DFT results

r2SCAN meta-GGA gives Fe2NiSi (iron nickel silicide) [I4/mmm] a principal component of the electric field gradient at the iron site of 3.19 ×10²¹ V/m², an asymmetry parameter of the electric field gradient at Fe of 0.00, a principal component of the electric field gradient at the nickel site of -4.70 ×10²¹ V/m², an asymmetry parameter of the electric field gradient at Ni of 0.00, an abs(C_Q) for Ni of 18.4 MHz and a highest NQR transition frequency for Ni of 9.20 MHz. r2SCAN meta-GGA predicts that the Rh-Ga compound Rh3Ga5 [P-1] has an orbital-resolved DOS at E_F for Rh 4d (eV⁻¹ per Rh atom) of 0.37, an orbital-resolved DOS at E_F for Ga 4s (eV⁻¹ per Ga atom) of 0.026 and an orbital-resolved DOS at E_F for Ga 4p (eV⁻¹ per Ga atom) of 0.12. r²SCAN shifted to the HSE06 gap predicts that K3LiPb3O8 (potassium lithium lead oxide) [R-3m] has a refractive index perpendicular to the c axis at 589 nm of 2.12 and a n_c(589 nm) of 1.97. r²SCAN shifted to the HSE06 gap predicts that MnPaSeS2 [P21/m] has a refractive index along the b axis at 589 nm of 2.29, a refractive index at 589 nm for light polarized at 33° to a of 3.15 and an index of refraction at 589 nm for light polarized 54° from the c-axis of 3.34.